First-principles data

Compound	Symmetry	Case	Theory	Remark	Surface energy [J/m2]
Ca3Rh4Ge13	Pm-3n	(210) surface	DFT (r2SCAN)	perhaps lowered by a distortion	0.88
alpha-sodium ferrite(10-14) surface	-	-	r2SCAN+U+rVV10	-	0.90
rhombohedral Sn2HgLi2F12(11-20) surface	R-3	-	r2SCAN+rVV10	-	0.56
orthorhombic Ag2BaSiS4(001) surface	I222	-	r2SCAN+rVV10	-	0.52
CuAgAl	P2/m	(101) surface	DFT (r2SCAN)	-	1.01
Tl3VO4	I-42m	(110) surface	DFT (r2SCAN)	perhaps lowered by a distortion	0.10
tetragonal CdCaO2(110) surface	P4/mmm	-	DFT (r2SCAN)	-	0.77
monoclinic Zr2NiN3(10-2) surface	P21/m	-	DFT (r2SCAN)	-	1.40
orthorhombic CuBiLiSbS4(110) surface	Pmn21	-	r2SCAN+D4	-	0.46
triclinic BeCu2SiTe3Se(100) surface	P1	-	DFT (r2SCAN)	-	0.41
tetragonal Al4SiC4(213) surface	I-42m	-	DFT (r2SCAN)	may be polar	1.99
monoclinic Na3BN2(11-1) surface	P21/c	-	DFT (r2SCAN)	-	0.57
CaB3N	P4/mbm	(001) surface	DFT (r2SCAN)	-	1.37
cubic GaNi3N(100) surface	Pm-3m	nonmagnetic calculation	DFT (r2SCAN)	-	1.31
TeO2	P41212	(111) surface	r2SCAN+rVV10	-	0.48
tetragonal MgAg2GeTe4(116) surface	I-42m	-	r2SCAN+rVV10	perhaps lowered by a distortion	0.46
hexagonal TaAlSrBaO6(10-13) surface	P63/mmc	-	DFT (r2SCAN)	-	1.46
B20 AlPt(210) surface	P213	-	DFT (r2SCAN)	-	1.85
monoclinic RhAl16Ga7In8O48(100) surface	P2	-	DFT (r2SCAN)	-	0.64
tetragonal PdOsRe2Ti4(221) surface	P4/mmm	-	DFT (r2SCAN)	-	2.93
rhombohedral Dy15AsO24(40-41) surface	R3	-	DFT (r2SCAN)	-	1.01
cubic BePd2Ti(311) surface	Fm-3m	-	DFT (r2SCAN)	-	1.96
monoclinic Ga4ZnCo2Ge(11-1) surface	Pm	nonmagnetic calculation	r2SCAN+rVV10	-	1.27
monoclinic Zn2SbN3 (zinc antimony nitride)	Cc	(11-1) surface	r2SCAN+rVV10	may be polar	1.36
rhombohedral MoHfSi2N5(0001) surface	R3m	-	DFT (r2SCAN)	-	0.08
V2WC3	Immm	(001) surface	DFT (r2SCAN)	-	1.34
hexagonal Ir3Zr3SiP2(21-31) surface	P-62m	-	DFT-PBEsol	-	2.10
triclinic Re2Mo4SrSe8(01-1) surface	P-1	-	DFT (r2SCAN)	-	0.43
orthorhombic Bi3Ca2Sr2K3F20(111) surface	Cmm2	-	DFT (r2SCAN)	-	0.42
orthorhombic Sr3NaSiS3(100) surface	Pban	-	DFT (r2SCAN)	-	0.48
cubic ordered TlBr0.25Cl0.75(211) surface	Im-3m	-	r2SCAN+rVV10	-	0.30
monoclinic BeS (beryllium sulphide)	Cc	(010) surface	DFT (r2SCAN)	-	0.58